DFT results

Calculations on the transition state of the gas-phase protolysis Sc(acac)3 + HI → Sc(acac)2I + Hacac (singlet path, step 2 of 2; Hacac: acetylacetone (enol), acac: acetylacetonate) with ωB97X-D3(BJ) yield a scandium–oxygen distance for the bond that the reaction cleaves of 2.19 angstrom, a Sc–O Mayer BO (bond cleaved in the reaction) of 0.66, a hydrogen–iodine distance for the bond that the reaction cleaves of 2.11 angstrom, a H–I Mayer BO (bond cleaved in the reaction) of 0.39, a d(Sc–I) for the bond formed by the reaction of 3.73 angstrom and a scandium-iodine bond order from Mayer analysis for the bond that the reaction forms of 0.15. Calculations on the 2nd TS of Sc-O scission in Sc₂O₃ wet etching (etchant HF, water solvent, cluster model Sc(OH)₂(H₂O)-OSc(OH)₂(H₂O)) (3 further explicit waters, etchant at 1 mol/L, a path on which the metal first binds the new group; at this point: Sc-O breaks) with B3LYP-D4/C-PCM yield a Sc-O bond distance (bond to the leaving group) of 3.101 angstrom and a magnitude of the imaginary frequency ν‡ of 81 cm⁻¹.